We ran DFT-r2SCAN on cubic La₃Y₂Ga₃O₁₂ (Ia3̄d) (temperature: 600 K) and found that its 3rd-order/2nd-order force ratio in percent for thermal displacements with classical statistics is 22, its percentage share of four-phonon interactions in the scattering of heat-conducting phonons is 6 and its percentage contribution of tunneling to thermal conductivity is 34.
We ran DFT-r2SCAN on wurtz-stannite Li₂CdGeO₄ (temperature: 600 K) and found that its 3rd-order/2nd-order force ratio in percent for thermal displacements with classical statistics is 26, its percentage share of four-phonon interactions in the scattering of heat-conducting phonons is 12 and its percentage contribution of tunneling to thermal conductivity is 13.
When BiNiB3O7 (Aem2) (at 600 K) is calculated with r2SCAN+U, the 3rd-order/2nd-order force ratio in percent for thermal displacements with classical statistics is 16, the percentage share of four-phonon interactions in the scattering of heat-conducting phonons is 9 and the percentage contribution of tunneling to thermal conductivity is 16.
We ran DFT-r2SCAN on triclinic RuP₂O₇ (P1̄) (temperature: 600 K) and found that its 3rd-order/2nd-order force ratio in percent for thermal displacements with classical statistics is 18, its percentage share of four-phonon interactions in the scattering of heat-conducting phonons is 25 and its percentage contribution of tunneling to thermal conductivity is 14.
We ran r2SCAN+U on orthorhombic Cs₂CoSiO₄ (Cmc2₁) (temperature: 300 K) and found that its 3rd-order/2nd-order force ratio in percent for thermal displacements with classical statistics is 17, its percentage share of four-phonon interactions in the scattering of heat-conducting phonons is 14 and its percentage contribution of tunneling to thermal conductivity is 13.
When tetragonal AgGaSiS₄ (I4̄) (temperature: 600 K) is calculated with DFT-r2SCAN, the 3rd-order/2nd-order force ratio in percent for thermal displacements with classical statistics is 25, the percentage share of four-phonon interactions in the scattering of heat-conducting phonons is 27 and the percentage contribution of tunneling to thermal conductivity is 13.
When monoclinic CaTiO₃ (calcium titanate) (P2₁/c) (temperature: 600 K) is calculated with DFT-r2SCAN, the 3rd-order/2nd-order force ratio in percent for thermal displacements with classical statistics is 20, the percentage share of four-phonon interactions in the scattering of heat-conducting phonons is 13 and the percentage contribution of tunneling to thermal conductivity is 35.
We ran DFT-r2SCAN on monoclinic Li₂In₂SiS₆ (Cc) (temperature: 600 K) and found that its 3rd-order/2nd-order force ratio in percent for thermal displacements with classical statistics is 26, its percentage share of four-phonon interactions in the scattering of heat-conducting phonons is 17 and its percentage contribution of tunneling to thermal conductivity is 22.